DFT results

Task: estimate the HSE06 result for the (Ta_Zr–Mg_Zr) defect complex in monoclinic zirconia (charge -2, spin 1/2, about C1 symmetry, nucleus: Zr with 7 O at 1.98 to 2.37 Å, 3.87 Å from the atom with the most spin) (remark: hardly checked against measurements for such a metal; the isotropic part lacks core polarization).
Answer: Zr-91 spin-dipolar hyperfine constant A_dip (A∥ = A_iso + 2A_dip) 1.13 MHz